{"formula": "triclinic TaW intermetallic", "sg": "P-1, triclinic", "case": "neutral Va_{W} (site 4 of 4), 32-atom supercell", "xc": "r2SCAN meta-GGA", "mean outward shift of the defect site's first shell of neighbours [Å]": -0.020, "largest shift of a host atom [Å]": 0.084}
{"formula": "trigonal La3N2S(11-20) slab", "sg": "P-3m1, trigonal", "case": "film thickness 3.8 Å", "xc": "SevenNet-0 (machine-learned potential)", "surface energy [J/m²]": 0.45}
{"formula": "orthorhombic Fe3RuAl12 intermetallic", "sg": "Amm2, orthorhombic", "xc": "DFT-LDA", "remark": "doubtful: it includes the strain energy of another functional's geometry", "formation energy [eV per atom]": -0.41}
{"formula": "orthorhombic Hg3Cd3Se2Te4", "sg": "Pmm2, orthorhombic", "xc": "r2SCAN meta-GGA", "lattice constant a [Å]": 4.567, "lattice constant b [Å]": 4.567, "lattice constant c [Å]": 19.11, "density [g/cm³]": 6.696, "mean distance to the nearest neighbour [Å]": 2.772, "mean distance from Cd to its 4 nearest neighbours [Å]": 2.757}
{"formula": "tetragonal VNiGa intermetallic", "sg": "I4mm, tetragonal", "case": "(110) facet, film thickness 7.5 Å", "xc": "HSE06 hybrid DFT", "density of states within about 0.2 eV of the Fermi level [states/eV per atom]": 0.562}
{"formula": "cubic NbNiSn intermetallic", "sg": "F-43m, cubic", "case": "neutral Nb_{i}, 24-atom supercell", "xc": "GGA-PBEsol", "density of states within about 0.4 eV of the Fermi level [states/eV per atom]": 0.996}
{"formula": "CuFeCoGe2", "sg": "Pmma", "xc": "GGA-PBEsol", "lattice constant a [Å]": 4.893, "lattice constant b [Å]": 3.856, "lattice constant c [Å]": 6.587, "density [g/cm³]": 8.647, "mean distance to the nearest neighbour [Å]": 2.373, "mean distance from Ge to its 6 nearest neighbours [Å]": 2.423}
{"formula": "Sr2MgBi2", "sg": "Cmc21", "case": "(100) surface, 9.7 Å film", "xc": "DFT-LDA", "calculated smallest direct gap [eV]": 0.369}
{"formula": "CsCl-type CoSi", "sg": "Pm-3m", "case": "Nb substituting for Co, 6.25% Nb", "xc": "HSE03", "remark": "doubtful", "net spin moment of the cell [μB]": 12.6, "largest spin moment on one atom [μB]": 1.135}
{"formula": "lead monotelluride", "case": "(11-20) film, ~11 Å thick, outermost Pb replaced by Hg", "xc": "GGA-PBEsol", "mean distance to the nearest neighbour [Å]": 2.994, "height between the outermost atoms [Å]": 9.042, "distance from a replaced site to the nearest atom of the rest of the film [Å]": 2.769}
{"formula": "monoclinic SrSn4 intermetallic", "sg": "C2/c, monoclinic", "case": "Sb_{Sn} (11-fold site), 1-in-24 replacement", "xc": "HSE06 hybrid DFT", "density of states within about 0.4 eV of the Fermi level [states/eV per atom]": 0.412}
{"formula": "monoclinic cobalt hafnium germanide (Co2Hf3Ge4)", "sg": "C2/m, monoclinic", "xc": "r2SCAN meta-GGA", "lowest optical phonon at the zone centre (negative if imaginary) [cm⁻¹]": 53.05}
{"formula": "TaMoS2Se2", "sg": "Pmc21", "case": "sheet, 1 layer", "xc": "rVV10", "remark": "doubtful", "work function [eV]": 5.80}
{"formula": "monoclinic hafnium zirconium titanium silicide (HfZrTi2Si8)", "sg": "Pm, monoclinic", "xc": "r2SCAN meta-GGA", "lattice constant a [Å]": 7.214, "lattice constant b [Å]": 3.607, "lattice constant c [Å]": 7.328}
{"formula": "scheelite lutetium vanadate", "case": "Ta_{V}, 1-in-4 replacement", "experiment": "undoped LuVO4 (I41/amd): band gap = 3.8 eV (single crystal)", "xc": "HSE06 hybrid DFT", "calculated widest gap near the Fermi level [eV]": 4.256, "calculated gap between filled and empty levels [eV]": 4.256}
{"formula": "orthorhombic Ti6Mo2AlCo3 intermetallic", "sg": "Cmmm, orthorhombic", "xc": "PET-OMat-S (machine-learned potential)", "volume [Å³ per atom]": 14.6}
{"formula": "rhombohedral Zr2Al2Si2C5", "sg": "R-3m, rhombohedral", "xc": "GGA-PBEsol", "bulk modulus [GPa]": 199}
{"formula": "tetragonal Ca3ZnTa4N4O8", "sg": "P-42m, tetragonal", "xc": "r2SCAN50", "calculated band gap [eV]": 5.14}
{"formula": "AgIn intermetallic", "case": "(100) film, around 13 Å in thickness, indices relative to the ordered structure's axes", "xc": "HSE12s", "density of states within about 0.2 eV of the Fermi level [states/eV per atom]": 0.292}
{"formula": "tetragonal indium monophosphide(001) slab", "sg": "P42/mnm, tetragonal", "case": "film thickness 10.4 Å", "experiment": "InP (phase not stated): band gap = 1.35 eV (p-type layer)", "xc": "HSE06 hybrid DFT", "calculated band gap [eV]": 1.43}
{"formula": "ScRu2As2", "sg": "Fmmm", "xc": "r2SCAN meta-GGA", "volume [Å³ per atom]": 16.7}
{"formula": "triclinic ordered Ta0.375Nb0.625P", "sg": "P1, triclinic", "case": "neutral Va_{Nb} (site 1 of 3), 32-atom supercell", "xc": "HSE06 hybrid DFT", "calculated gap between filled and empty levels [eV]": 0.000}
{"formula": "tetragonal zirconium copper arsenide (Zr2CuAs4)", "sg": "P-4m2, tetragonal", "case": "neutral Va_{Zr}, 28-atom supercell", "xc": "r2SCAN+SOC", "density of states within about 0.4 eV of the Fermi level [states/eV per atom]": 0.318}
{"formula": "hexagonal gallium monoselenide", "sg": "P-6m2, hexagonal", "case": "Mg_{Ga} (site 1 of 2), 1-in-16 replacement", "xc": "r2SCAN+D3(BJ)", "substitution energy [eV]": 0.19}
{"formula": "cubic tin carbide (SnC7)", "sg": "P-43m, cubic", "xc": "vdW-DF-cx", "electron effective mass [electron masses]": 0.48}
{"formula": "orthorhombic HfAu5 intermetallic", "sg": "Cmmm, orthorhombic", "case": "(010) facet, film thickness 18.1 Å", "xc": "DFT-LDA", "work function [eV]": 5.33}
{"formula": "tetragonal CsO4I", "sg": "I41/amd, tetragonal", "xc": "HSE06 hybrid DFT", "calculated band gap [eV]": 4.74}
{"formula": "Pb3Sn2SeTe4", "sg": "Imm2", "case": "(100) surface, 8.9 Å film", "xc": "GGA-PBEsol", "electron affinity [eV]": 3.96}
{"formula": "Y2ZnAl", "sg": "P4/mmm", "xc": "r2SCAN meta-GGA", "lattice constant a [Å]": 3.559, "lattice constant c [Å]": 7.274, "density [g/cm³]": 4.870, "mean distance to the nearest neighbour [Å]": 3.093, "shortest distance between two atoms [Å]": 3.080}
{"formula": "tetragonal Ca2Au3InGa4 intermetallic", "sg": "P-4m2, tetragonal", "case": "Cd_{Ga} (site 1 of 3), 5% Cd-doped", "xc": "HISS", "density of states within about 0.4 eV of the Fermi level [states/eV per atom]": 0.353}
{"formula": "MnFe4Ni", "sg": "Amm2", "xc": "GGA-PBEsol", "bulk modulus [GPa]": 150}
{"formula": "rhombohedral yttrium gold oxide (YAuO2)", "sg": "R-3m, rhombohedral", "case": "neutral Y_{i}, 28-atom supercell", "xc": "r2SCAN meta-GGA", "largest shift of a host atom [Å]": 1.403}